With transition-state theory on r2SCAN+rVV10 (no better than guessing on published processes), we obtain for the initial uptake of HfCl4 after the inhibitor pyridine (100 Pa; a layer with a one-molecule gap in each cell wherever it stays) on bare Mo(110) vs. a-SiO2 (4.1 OH/nm²) (precursor partial pressure 10 Pa) (remark: this method missed its lab check on sticking probabilities; first steps on ideal surfaces, not a film's selectivity; one patch of a glass that a learned potential made; the limits are for a further step that takes 1 s or no time; the slab has a lower form; this approach missed its lab check on selectivity; uptake on Mo(110) is rough) a lower limit of the common logarithm of the Mo(110)-to-SiO2 uptake-rate ratio at 150 °C of -5.9, a lower limit of the common logarithm of the Mo(110)-to-SiO2 uptake-rate ratio at 250 °C of -8.1, a lower limit of the common logarithm of the Mo(110)-to-SiO2 uptake-rate ratio at 350 °C of -9.5, an upper limit of log10(R_Mo(110)/R_SiO2) for uptake at 150 °C of 0.0, an upper limit of log10(R_Mo(110)/R_SiO2) for uptake at 250 °C of 0.0 and an upper limit of log10(R_Mo(110)/R_SiO2) for uptake at 350 °C of 0.0.